First-principles data

* Ba₂NiMnClF₇ [P2₁/m]: r²SCAN+U density 4.79 g/cm3